{"compound": "aqueous cleavage of the Si-Br bond of Si(SiH3)3-Br (a cluster model of silicon after a halogen's etch) by water (helped by F⁻)", "system": "3 additional explicit water molecules, 1 M etchant, associative mechanism", "method": "ωB97M-V/SMD//B3LYP-D4", "remark": "this method missed its lab check; rough, as its top isn't a saddle", "gas-phase electronic term ΔE‡_gas of the Gibbs energy of activation at 25 °C [kJ mol⁻¹]": -58.4, "implicit solvation contribution to the free energy barrier at 25 °C [kJ mol⁻¹]": 28.6, "ZPE correction to the activation free energy at 25 °C [kJ mol⁻¹]": 2.4, "thermal enthalpy contribution to the Gibbs free energy of activation at 25 °C [kJ mol⁻¹]": 4.0}
{"compound": "silicon–oxygen bond rupture by F⁻ in water for the SiF3–OSn(OH)3 cluster representing tin silicate", "system": "3 additional explicit water molecules, 1 M etchant, associative mechanism", "method": "ωB97M-V/SMD//B3LYP-D4", "remark": "this method missed its lab check; the metal has fewer neighbors than in many solids, so may react far more easily than its film; the metal may hold too few waters; forms with a further bridge, which can be much lower, were left out", "gas-phase electronic term ΔE‡_gas of the Gibbs energy of activation at 25 °C [kJ mol⁻¹]": 10.5, "implicit solvation contribution to the free energy barrier at 25 °C [kJ mol⁻¹]": 19.5, "ZPE correction to the activation free energy at 25 °C [kJ mol⁻¹]": 0.7, "thermal enthalpy contribution to the Gibbs free energy of activation at 25 °C [kJ mol⁻¹]": -0.3, "entropic contribution (−TΔS‡) to the Gibbs free energy of activation at 25 °C [kJ mol⁻¹]": 0.0}
{"compound": "aqueous cleavage of the Si-N bond of the silicon oxynitride cluster model Si(OSiH3)2(NH2)-NHSiH3 by OH⁻ with N(CH3)4⁺", "system": "3 additional explicit water molecules, 1 M preassociated etchant, associative pathway", "method": "ωB97M-V/SMD//B3LYP-D4", "remark": "this method missed its lab check; probably overstates the barrier, as another protonated group would leave first; ωB97M-V's Si-N barriers are far below those from measured etch rates", "gas-phase electronic term ΔE‡_gas of the Gibbs energy of activation at 25 °C [kJ mol⁻¹]": -40.3, "implicit solvation contribution to the free energy barrier at 25 °C [kJ mol⁻¹]": 97.1, "ZPE correction to the activation free energy at 25 °C [kJ mol⁻¹]": -12.0, "thermal enthalpy contribution to the Gibbs free energy of activation at 25 °C [kJ mol⁻¹]": -4.0, "entropic contribution (−TΔS‡) to the Gibbs free energy of activation at 25 °C [kJ mol⁻¹]": 7.9}
{"compound": "Si–N bond cleavage in Si(CH3)2(NH2)-NHSiH3 (a cluster model of SiCN) by H2PO4⁻ in aqueous solution", "system": "3 additional explicit water molecules, 1 M etchant, associative mechanism", "method": "ωB97M-V/SMD//B3LYP-D4", "remark": "this method missed its lab check; ωB97M-V's Si-N barriers are far below those from measured etch rates", "gas-phase electronic term ΔE‡_gas of the Gibbs energy of activation at 25 °C [kJ mol⁻¹]": 76.0, "implicit solvation contribution to the free energy barrier at 25 °C [kJ mol⁻¹]": -104.4, "ZPE correction to the activation free energy at 25 °C [kJ mol⁻¹]": 14.7, "thermal enthalpy contribution to the Gibbs free energy of activation at 25 °C [kJ mol⁻¹]": 0.0, "entropic contribution (−TΔS‡) to the Gibbs free energy of activation at 25 °C [kJ mol⁻¹]": 54.0}
{"compound": "the aqueous cleavage of the Si-Si bond of SiH(OH)-SiH2 in the ring SiH(OH)(SiH2)5 (a cluster model of amorphous silicon) by water", "system": "3 further explicit waters, in pure water, direct path with no adduct", "method": "ωB97M-V/SMD//B3LYP-D4", "remark": "this method missed its lab check", "gas-phase electronic term ΔE‡_gas of the Gibbs energy of activation at 25 °C [kJ mol⁻¹]": 105.3, "implicit solvation contribution to the free energy barrier at 25 °C [kJ mol⁻¹]": -68.9, "ZPE correction to the activation free energy at 25 °C [kJ mol⁻¹]": 4.8, "thermal enthalpy contribution to the Gibbs free energy of activation at 25 °C [kJ mol⁻¹]": -2.4, "entropic contribution (−TΔS‡) to the Gibbs free energy of activation at 25 °C [kJ mol⁻¹]": 49.8}
{"compound": "Ge-N bond breaking by aqueous H3PO4 etchant on surface-oxidized Ge nitride (surface cluster model GeF3-NH2)", "system": "3 additional explicit water molecules, 1 M etchant, associative mechanism", "method": "ωB97M-V/SMD//B3LYP-D4", "remark": "this method missed its lab check", "gas-phase electronic term ΔE‡_gas of the Gibbs energy of activation at 25 °C [kJ mol⁻¹]": 89.2, "implicit solvation contribution to the free energy barrier at 25 °C [kJ mol⁻¹]": 5.5, "ZPE correction to the activation free energy at 25 °C [kJ mol⁻¹]": -5.1, "thermal enthalpy contribution to the Gibbs free energy of activation at 25 °C [kJ mol⁻¹]": -1.3, "entropic contribution (−TΔS‡) to the Gibbs free energy of activation at 25 °C [kJ mol⁻¹]": 2.5}
{"compound": "the aqueous cleavage of the Sn-O bond of Sn(OH)3-OSn(OH)3 (a cluster model of SnO2) by OH⁻", "system": "4 further explicit waters, etchant at 1 mol/L, hydrolysis", "method": "ωB97M-V/SMD//B3LYP-D4", "remark": "this method missed its lab check; the metal has fewer neighbors than in many solids, so may react far more easily than its film; the metal may hold too few waters; ωB97M-V's barriers on metals are below measured ones; forms with a further bridge, which can be much lower, were left out", "gas-phase electronic term ΔE‡_gas of the Gibbs energy of activation at 25 °C [kJ mol⁻¹]": 69.9, "implicit solvation contribution to the free energy barrier at 25 °C [kJ mol⁻¹]": -19.4, "ZPE correction to the activation free energy at 25 °C [kJ mol⁻¹]": -4.0, "thermal enthalpy contribution to the Gibbs free energy of activation at 25 °C [kJ mol⁻¹]": 0.0, "entropic contribution (−TΔS‡) to the Gibbs free energy of activation at 25 °C [kJ mol⁻¹]": -1.2}
{"compound": "splitting in aqueous solution, by the F⁻ anion with the NH4⁺ cation, of the Si–N bond in the Si(NH2)(OH)2-NHSiH3 cluster used to model silicon nitride", "system": "3 additional explicit water molecules, 1 M preassociated etchant, associative pathway", "method": "ωB97M-V/SMD//B3LYP-D4", "remark": "this method missed its lab check; probably overstates the barrier, as another protonated group would leave first; ωB97M-V's Si-N barriers are far below those from measured etch rates", "gas-phase electronic term ΔE‡_gas of the Gibbs energy of activation at 25 °C [kJ mol⁻¹]": 88.3, "implicit solvation contribution to the free energy barrier at 25 °C [kJ mol⁻¹]": -28.9, "ZPE correction to the activation free energy at 25 °C [kJ mol⁻¹]": -7.6, "thermal enthalpy contribution to the Gibbs free energy of activation at 25 °C [kJ mol⁻¹]": -5.0, "entropic contribution (−TΔS‡) to the Gibbs free energy of activation at 25 °C [kJ mol⁻¹]": 13.5}
{"compound": "scission of the B–O bond in the borosilicate glass model cluster BF2-OSi(OH)3 by aqueous H2F3⁻", "system": "3 additional explicit water molecules, 1 M etchant, associative mechanism", "method": "ωB97M-V/SMD//B3LYP-D4", "remark": "this method missed its lab check", "gas-phase electronic term ΔE‡_gas of the Gibbs energy of activation at 25 °C [kJ mol⁻¹]": 89.2, "implicit solvation contribution to the free energy barrier at 25 °C [kJ mol⁻¹]": 11.7, "ZPE correction to the activation free energy at 25 °C [kJ mol⁻¹]": -5.1, "thermal enthalpy contribution to the Gibbs free energy of activation at 25 °C [kJ mol⁻¹]": 0.5, "entropic contribution (−TΔS‡) to the Gibbs free energy of activation at 25 °C [kJ mol⁻¹]": -5.1}
{"compound": "the aqueous oxidation of the Ge-Ge bond of Ge(GeH3)2(OH)-GeH3 (a cluster model of germanium) by H2O2 with F⁻", "system": "3 further explicit waters, etchant at 1 mol/L, its parts already together, multistep oxidation", "method": "ωB97M-V/SMD//B3LYP-D4", "remark": "this method missed its lab check; ωB97M-V's barriers for Ge and SiGe are far above those from measured etch rates", "gas-phase electronic term ΔE‡_gas of the Gibbs energy of activation at 25 °C [kJ mol⁻¹]": 1.8, "implicit solvation contribution to the free energy barrier at 25 °C [kJ mol⁻¹]": 83.8, "ZPE correction to the activation free energy at 25 °C [kJ mol⁻¹]": -7.5, "thermal enthalpy contribution to the Gibbs free energy of activation at 25 °C [kJ mol⁻¹]": 2.8, "entropic contribution (−TΔS‡) to the Gibbs free energy of activation at 25 °C [kJ mol⁻¹]": 48.2}
{"compound": "cleavage of the Hf–O bond by aqueous F⁻ in the Hf(OH)F2-OHf(OH)3 cluster model of HfO2", "system": "microsolvated by 3 extra waters, 1 mol/L etchant, metal binds the entering ligand first", "method": "ωB97M-V/SMD//B3LYP-D4", "remark": "this method missed its lab check; the metal has fewer neighbors than in many solids, so may react far more easily than its film; the metal may hold too few waters; ωB97M-V's barriers on metals are below measured ones; forms with a further bridge, which can be much lower, were left out", "gas-phase electronic term ΔE‡_gas of the Gibbs energy of activation at 25 °C [kJ mol⁻¹]": 60.6, "implicit solvation contribution to the free energy barrier at 25 °C [kJ mol⁻¹]": 6.6, "ZPE correction to the activation free energy at 25 °C [kJ mol⁻¹]": 2.6, "thermal enthalpy contribution to the Gibbs free energy of activation at 25 °C [kJ mol⁻¹]": -2.0, "entropic contribution (−TΔS‡) to the Gibbs free energy of activation at 25 °C [kJ mol⁻¹]": 4.0}